Simulation summary

We ran DFT (r2SCAN) on monoclinic magnesium vanadium nitride MgVN2 in P2/c, no. 13 and found that its E_form is -1.18 eV/atom.
We ran r2SCAN+rVV10 on cubic intermetallic VW7 in Im-3m, no. 229 and found that its E_form is -0.05 eV/atom.
We ran DFT (PBEsol) on BaRh2Ge2 in I4/mmm and found that its E_form is -0.77 eV/atom.
We ran DFT (r2SCAN) on Ti3N2S2 in R-3m and found that its E_form is -1.64 eV/atom.
When monoclinic Rb4KTlCd2Ga2Se8 in P21, no. 4 is calculated with hybrid DFT (HSE06), the E_form is -1.03 eV/atom.
We ran DFT (r2SCAN) on orthorhombic Ag in Pmna, no. 53 and found that its E_form is 0.03 eV/atom.
When monoclinic MgNiP2O7 in Cc, no. 9 is calculated with r2SCAN+U, the E_form is -2.46 eV/atom.
When WSi2O7 in Pa-3 is calculated with DFT (r2SCAN), the E_form is -2.69 eV/atom.